formula & symmetry & case & method & remark & result \\
\hline
CO* elimination from Rh(acac)(CO)2* to Rh(acac)(CO)* on Rh(211) precovered by 7.9 O per nm² & - & 1.78 nm² cell, acac: acetylacetonate & optB88-vdW//rev-vdW-DF2 & the same calculation in rev-vdW-DF2 missed its lab check on clean surfaces' barriers; it binds differently on the clean surface & coverage-induced shift of the transition-state energy from its clean-surface value, both relative to the gas phase 3.18 eV \\
CoCp(CO)2 adsorbed on α-cristobalite SiO2(101) with 4.9 F per nm² & - & associative (non-dissociative) adsorption at 0.61 nm⁻² & r2SCAN+rVV10 & not checked against measurements & binding energy to the surface (negative if bound) -0.61 eV \\
amorphous SiBCN with 8% H (modelled as Si28B24N54C8H10) & - & reaction B-C + HBr → B-Br + H-C of one molecule with one B-C bond, at one 1.65 Å bond picked as typical, with the attacked B bonded to 2 N and 1 C, and the leaving C to 3 B and 1 Si at angles of 103°, 113° and 117° to the bond & r2SCAN+rVV10 & the glass is a bond-switching model; this glass's gap and easiest reactions may be those of defects; the molecule splits at another bond first & ΔZPE of reaction (vs. free molecule + bare glass) 0.15 eV \\
InGaZnO4 & P2/m & F on O's site next to interstitial F, with its cations ordered, on the O site with 2 Ga + 2 Zn neighbours at a mean 1.99 Å, net spin 1 μB at charge +1 and 0 μB at charge 0 & hybrid DFT (HSE06) & from an extrapolated curve; such values missed their lab check & ΔE_rel at q = +1, initial geometry q = 0 1.00 eV; electron–phonon coupling strength (Huang–Rhys factor) in charge state +1, from the geometry of charge state 0 37 \\